TaNbVN3 [Cm] | PET-OMAD-S (machine-learned potential) (remark: without LO-TO splitting) | highest-frequency Γ mode without LO–TO splitting 660 cm^-1
Pd2InF8 [C2/m] | HSE06 (remark: without LO-TO splitting) | highest-frequency Γ mode without LO–TO splitting 609 cm^-1
CrAu3 [Pm-3m] | rVV10 (remark: without LO-TO splitting) | highest-frequency Γ mode without LO–TO splitting 166 cm^-1
Cs2TiBr6 [Fm-3m], on the lattice of Cs2ZrBr6 | r2SCAN (remark: without LO-TO splitting) | highest-frequency Γ mode without LO–TO splitting 248 cm^-1
α-VIr, ε_[100] = -1.5%, uniaxial | r2SCAN (remark: without LO-TO splitting) | highest-frequency Γ mode without LO–TO splitting 362 cm^-1
ordered Cs0.5K0.5MgSb0.25As0.75 [I4mm], under biaxial strain of -0.75% in the (001) plane | r2SCAN (remark: without LO-TO splitting) | highest-frequency Γ mode without LO–TO splitting 319 cm^-1
Mg3YCu4 [P4/mmm] | PBEsol (remark: without LO-TO splitting) | highest-frequency Γ mode without LO–TO splitting 278 cm^-1
Zn2HfSiO6 [R3] | PBEsol (remark: without LO-TO splitting) | highest-frequency Γ mode without LO–TO splitting 789 cm^-1
Sc2TiInO [P4/mmm] | HSE06 (remark: without LO-TO splitting) | highest-frequency Γ mode without LO–TO splitting 536 cm^-1
FeNi3Al4 [P4/mmm], under biaxial strain of -2.4% in the (100) plane | HSE06 (remark: without LO-TO splitting) | highest-frequency Γ mode without LO–TO splitting 470 cm^-1
Mg4Bi6O13 [Amm2] | MACE-MPA-0 (machine-learned potential) (remark: without LO-TO splitting) | highest-frequency Γ mode without LO–TO splitting 681 cm^-1
Cu2CrS4 [I-42m], at 8 GPa | LDA (remark: without LO-TO splitting) | highest-frequency Γ mode without LO–TO splitting 507 cm^-1
MgPtPd2 [P4/mmm], under biaxial strain of -2% in the (001) plane | HSE12s (remark: without LO-TO splitting) | highest-frequency Γ mode without LO–TO splitting 260 cm^-1
ordered ScTe0.5Se1.5 [P1], under biaxial strain of -3% in the (010) plane | PET-OMat-S (machine-learned potential) (remark: without LO-TO splitting) | highest-frequency Γ mode without LO–TO splitting 281 cm^-1
CaZnGa [P6_3/mmc], under an applied pressure of 0.5 GPa | PBEsol (remark: without LO-TO splitting) | highest-frequency Γ mode without LO–TO splitting 211 cm^-1
Y3Rh2Ag [P4/mmm], under biaxial strain of -1.5% in the (001) plane | r2SCAN (remark: without LO-TO splitting) | highest-frequency Γ mode without LO–TO splitting 186 cm^-1
B4PAsSb2 [R3m] | PET-OMAD-S+D3(BJ) (machine-learned potential) (remark: without LO-TO splitting) | highest-frequency Γ mode without LO–TO splitting 775 cm^-1
HfSnS3Se [Cm] | r²SCAN+D3(BJ) (remark: without LO-TO splitting) | highest-frequency Γ mode without LO–TO splitting 341 cm^-1
ordered Ga0.25Al0.75Sb [P-4m2] | r2SCAN (remark: without LO-TO splitting) | highest-frequency Γ mode without LO–TO splitting 341 cm^-1
RhPt2Ga2 [P-3m1] | PBEsol (remark: without LO-TO splitting) | highest-frequency Γ mode without LO–TO splitting 233 cm^-1
BaCa3ZnTe5 [Cm] | PET-OMAD-S+D3(BJ) (machine-learned potential) (remark: without LO-TO splitting) | highest-frequency Γ mode without LO–TO splitting 220 cm^-1
ZnAu2Al [Cm] | PBEsol (remark: without LO-TO splitting) | highest-frequency Γ mode without LO–TO splitting 265 cm^-1
InAu2Sb [Pm] | PBEsol (remark: without LO-TO splitting) | highest-frequency Γ mode without LO–TO splitting 142 cm^-1
Y2GeS [I-42d] | PBEsol (remark: without LO-TO splitting) | highest-frequency Γ mode without LO–TO splitting 273 cm^-1